{"formula": "Y2Sc4Al3InN10", "sg": "C2/m", "xc": "DFT (r2SCAN)", "mean separation ⟨d⟩ between indium and its 6 closest neighbors [Å]": 2.310, "mean separation ⟨d⟩ between aluminum and its 6 closest neighbors [Å]": 2.157}
{"formula": "Al4 Co6 Ga2 In1 Zn1", "sg": "C2/m, #12", "xc": "DFT (r2SCAN)", "mean separation ⟨d⟩ between indium and its 6 closest neighbors [Å]": 2.536, "mean separation ⟨d⟩ between zinc and its 6 closest neighbors [Å]": 2.431}
{"formula": "InLaSe3 (indium lanthanum selenide)", "sg": "P2_1/m, #11", "xc": "hybrid DFT (HSE06)", "mean separation ⟨d⟩ between indium and its 6 closest neighbors [Å]": 2.996}
{"formula": "CaScInO4 (calcium scandium indium oxide)", "sg": "Cmc2_1, #36", "xc": "hybrid DFT (HSE06)", "mean separation ⟨d⟩ between indium and its 6 closest neighbors [Å]": 2.197}
{"formula": "AlIn3P4 (aluminum indium phosphide)", "sg": "Cmce, #64", "xc": "DFT (r2SCAN)", "mean separation ⟨d⟩ between indium and its 6 closest neighbors [Å]": 2.752}
{"formula": "InGaNb2O8", "sg": "P2", "xc": "DFT (r2SCAN)", "mean separation ⟨d⟩ between indium and its 6 closest neighbors [Å]": 2.150, "mean separation ⟨d⟩ between gallium and its 6 closest neighbors [Å]": 2.021}
{"formula": "W4Al3InO16 (tungsten aluminum indium oxide)", "sg": "P-1, #2", "xc": "DFT (r2SCAN)", "mean separation ⟨d⟩ between indium and its 6 closest neighbors [Å]": 2.122}
{"formula": "intermetallic Cu4In2SnBi", "sg": "Pmm2, #25", "xc": "DFT (r2SCAN)", "mean separation ⟨d⟩ between indium and its 6 closest neighbors [Å]": 2.718}
{"formula": "Y3Sc2InN6", "sg": "Pmm2", "xc": "DFT (r2SCAN)", "mean separation ⟨d⟩ between indium and its 6 closest neighbors [Å]": 2.376}